Calculated properties

Al3PdRh2 [P4/mmm], gold atom occupying a palladium lattice site (Au_Pd), site fraction 1/4
functional: DFT-PBEsol
substitution energy: 1.09 eV

cubic tin monotelluride, iodine atom occupying a tellurium lattice site (I_Te), site fraction 1/16
functional: DFT-PBEsol
remark: doubtful
substitution energy: 0.29 eV

ordered GaSe0.25S0.75 [P-6m2], aluminum atom occupying a gallium lattice site (Al_Ga) (site 3 of 4), site fraction 1/32
functional: rVV10
substitution energy: -0.64 eV

Al3Ni5 [Cmmm], palladium atom occupying a nickel lattice site (Pd_Ni) (next to 6 Al and 6 Ni), site fraction 1/20
functional: DFT-r2SCAN
substitution energy: -0.21 eV

wurtzite cadmium(II) telluride, tin atom occupying a tellurium lattice site (Sn_Te), site fraction 1/18
functional: DFT-HSE06
substitution energy: 3.15 eV

ordered W0.5Mo0.5Si2C3 [P3m1], bismuth atom occupying a silicon lattice site (Bi_Si) (site 1 of 4), site fraction 1/16
functional: DFT-PBEsol
substitution energy: 4.65 eV

B20 AlPd, iron atom occupying an aluminum lattice site (Fe_Al), site fraction 1/16
functional: PET-OMat-S (machine-learned potential)
substitution energy: 2.06 eV

InGa3N4 [Pmm2], C substituting for N (next to 2 Ga and 2 In), 1 in 16
functional: r2SCAN+D4
substitution energy: 3.29 eV

magnesium heptaboride (MgB7) [C2/m], oxygen atom occupying a boron lattice site (O_B) (site 1 of 5), site fraction 1/56
functional: DFT-PBEsol
remark: doubtful
substitution energy: 1.18 eV

Ga5Ti3 [Pmmm], tungsten atom occupying a titanium lattice site (W_Ti) (next to 8 Ga and 4 Ti), site fraction 1/12
functional: DFT-PBEsol
substitution energy: 1.26 eV

cadmium orthostannate (Cd2SnO4) [Pbam], silicon atom occupying an oxygen lattice site (Si_O) (5-fold site), site fraction 1/16
functional: DFT (LDA)
remark: doubtful: it includes the strain energy of another functional's geometry
substitution energy: 6.91 eV

As3Ga6NP2 [Pm], indium atom occupying a gallium lattice site (In_Ga) (site 6 of 6), site fraction 1/12
functional: DFT-HSE06
remark: doubtful: it includes the strain energy of another functional's geometry
substitution energy: 0.77 eV

HInK [R-3m], barium atom occupying a potassium lattice site (Ba_K), site fraction 1/8
functional: GAM
remark: doubtful
substitution energy: -0.01 eV

Au4GaLa2Si3 [P-4m2], germanium atom occupying a silicon lattice site (Ge_Si) (4-fold site), site fraction 1/12
functional: PET-MAD-S 1.6 (machine-learned potential)
substitution energy: 0.03 eV

O1-NiO2 [P-3m1], Co substituting for Ni, 1 in 9
functional: HSE06+D3(BJ)
remark: doubtful: it includes the strain energy of another functional's geometry
substitution energy: -0.65 eV

BiBO3 [P21/c], Hf substituting for Bi, 1 in 8
functional: DFT-HSE06
remark: doubtful: two programs disagree under PBEsol
substitution energy: -4.93 eV

KSr2Nb3O9 [P-3m1], Ba substituting for Sr, 1 in 4
functional: DFT-r2SCAN
substitution energy: -0.02 eV

ε-indium(II) selenide [P-6m2], tin atom occupying a selenium lattice site (Sn_Se) (site 1 of 2), site fraction 1/16
functional: r2SCAN+rVV10
remark: doubtful: it includes the strain energy of another functional's geometry
substitution energy: 3.00 eV

As5B6Sb [Pm], aluminum atom occupying a boron lattice site (Al_B) (site 6 of 6), site fraction 1/24
functional: r2SCAN+D4
remark: doubtful: it includes the strain energy of another functional's geometry
substitution energy: 0.59 eV

tungsten semicarbide (W2C) [Pbcn], vanadium atom occupying a tungsten lattice site, site fraction 1/16
functional: DFT-r2SCAN
substitution energy: -1.17 eV

zinc tetraborate (ZnB4O7) [Cmcm], germanium atom occupying a boron lattice site (Ge_B) (site 1 of 2), site fraction 1/16
functional: DFT-PBEsol
substitution energy: 5.32 eV

ClHgIn [I4/mmm], zinc atom occupying an indium lattice site (Zn_In), site fraction 1/10
functional: DFT (LDA)
remark: doubtful: it includes the strain energy of another functional's geometry
substitution energy: 0.91 eV

S6TiZr2 [P-3m1], phosphorus atom occupying a sulfur lattice site (P_S) (site 2 of 3), site fraction 1/24
functional: r2SCAN+D3(BJ)
remark: doubtful
substitution energy: 2.91 eV

FeLa2NaO6 [R-3], cobalt atom occupying an iron lattice site (Co_Fe), site fraction 1/4
functional: r2SCAN+rVV10
substitution energy: 1.91 eV

CdInSbSe [R3m], zinc atom occupying a cadmium lattice site (Zn_Cd), site fraction 1/7
functional: DFT-HSE06
remark: doubtful: it includes the strain energy of another functional's geometry
substitution energy: 0.11 eV

pyrochlore gadolinium titanate, hafnium atom occupying a titanium lattice site (Hf_Ti), site fraction 1/8
functional: SCAN+rVV10
remark: doubtful: it includes the strain energy of another functional's geometry
substitution energy: -1.10 eV

Si3Ti2 [Fmmm], antimony atom occupying a silicon lattice site (Sb_Si) (site 1 of 2), site fraction 1/18
functional: r2SCAN+SOC
substitution energy: 0.47 eV

IrNiSe4 [C2/m], tellurium atom occupying a selenium lattice site (Te_Se) (next to 2 Ir and 1 Ni), site fraction 1/24
functional: r2SCAN+rVV10
remark: doubtful: it includes the strain energy of another functional's geometry
substitution energy: 0.25 eV

AlGa4InP6 [C2], cadmium atom occupying an indium lattice site (Cd_In), site fraction 1/4
functional: PET-MAD-S 1.6 (machine-learned potential)
substitution energy: 0.71 eV

PdSiTi [Pnma], indium atom occupying a silicon lattice site (In_Si), site fraction 1/8
functional: AM05
remark: doubtful: it includes the strain energy of another functional's geometry
substitution energy: 2.49 eV

AgPt2Sc [I4/mmm], tantalum atom occupying a scandium lattice site (Ta_Sc), site fraction 1/8
functional: DFT-HSE06
substitution energy: 1.45 eV

Ni2Mn3O8 [C2/m], Sb substituting for Ni, 1 in 8
functional: DFT-r2SCAN
remark: doubtful
substitution energy: 1.96 eV